Simulation summary

* CdBe2S2Se [R3m]: r2SCAN C13 41.10 GPa, C33 186.1 GPa, C44 28.97 GPa, Poisson's ratio (Voigt–Reuss–Hill average) 0.288, longitudinal sound velocity v_l (polycrystalline) 5.456 km/s, transverse elastic wave velocity in the polycrystal 2.975 km/s
* cubic In2NiO4 [Fd-3m], (001)-layered antiferromagnetic order: r2SCAN highest spin moment of any atom 1.644 Bohr magnetons
* orthorhombic Pt3RhCoLa [Imma]: AM05 (remark: not the ground state) near-Fermi-level density of states (DOS, window half-width ≈ 0.4 eV) 1.105 states/eV per atom, near-E_F spin polarization -26.94 %, highest spin moment of any atom 1.528 Bohr magnetons
* rhombohedral ScHI2 [R3m]: M11-L hole effective mass m_h* harmonically averaged over directions 1.273 m₀
* monoclinic ZnPb3SSe3 [Cm], in the Pb3CdSSe3 lattice: HISS calculated E_gap 1.30 eV
* tetragonal SnTe3 [P4/mmm]: r²SCAN+SOC calculated E_gap 0.00 eV
* orthorhombic InAlNi2 [Pmma], [010], [100] shear strain component = +1.2%: HSE06 near-Fermi-level density of states (DOS, window half-width ≈ 0.4 eV) 0.323 states/eV per atom, E_strain 0.341 meV/atom, shearing stress (τ) 0.578 GPa
* orthorhombic PtNiFe2Ge8 [Immm]: SevenNet-l3i5 (machine-learned potential) formation energy from the elements -0.09 eV/atom
* tetragonal AlCuAg2 [P4/mmm]: HSE06 (remark: doubtful: it relaxed to a cell whose proportions differ from the given one's by over 8%) minimum optical phonon frequency ω_min at the Γ point (imaginary modes negative) 87.31 cm^-1
* orthorhombic Ni2CoRu [Imm2], -1.5% uniaxial deformation along [001]: PET-OMat-S (machine-learned potential) E_strain 2.145 meV/atom, σ_uniaxial (tensile > 0) -3.848 GPa
* trigonal Sb2B2P3As [P3m1]: HSE06 formation energy from the elements 0.05 eV/atom
* NaCu2LaSb2 [P-3m1]: PET-OMAD-S (machine-learned potential) K_0 39 GPa
* rhombohedral SnIn2PbO6 [R-3]: PBEsol minimum optical phonon frequency ω_min at the Γ point (imaginary modes negative) 64.62 cm^-1, mean high-frequency relative permittivity 4.680, isotropically averaged refractive index n(λ → ∞) 2.163
* SrNbNO2 [P4/mmm]: HSE06 calculated E_gap 1.03 eV [experimental value: SrNbNO2 (perovskite): optical gap = 1.8 eV (powder, approximate value)]
* Au5Cu3 [I4mm]: HSE06 near-Fermi-level density of states (DOS, window half-width ≈ 0.2 eV) 0.239 states/eV per atom
* tetragonal CuBa2O2ClBr [I4mm], in the Sr2CuO2ClBr lattice: AM05 near-Fermi-level density of states (DOS, window half-width ≈ 0.2 eV) 0.119 states/eV per atom
* B2 LaMg: HSE06 calculated E_gap 0.00 eV [experimental value: band gap = 0 eV (a metal, no gap)]
* KAlSiO4 [I-4], -1.5% biaxial strain in the (001) plane: r2SCAN effective mass of electrons 0.51 m₀
* tetragonal Sn3SeTe2 [I4/mmm], in the Pb3SeTe2 lattice: PBEsol average distance from each atom to its closest neighbor 3.102 angstrom, ⟨d⟩ from the Sn site to its 6 NNs 3.171 angstrom
* monoclinic Zn3BeS3Se [Cm]: N12 (remark: without LO-TO splitting) highest optical phonon frequency at Γ 546 cm^-1
* orthorhombic ULi2O4 [Cmmm]: revPBE0 (remark: doubtful: it relaxed to a cell whose proportions differ from the given one's by over 8%) minimum optical phonon frequency ω_min at the Γ point (imaginary modes negative) -145.5 cm^-1
* tetragonal AuCuCs2C4 [P4/mmm]: r2SCAN cell volume per atom 29.0 Å³/atom
* tetragonal NiCoCaGe2 [P42/mmc]: PBEsol cell volume per atom 15.9 Å³/atom
* rhombohedral FeTlH6 [R-3]: SCAN (remark: not the ground state) magnetic moment per atom 0.25 μB/atom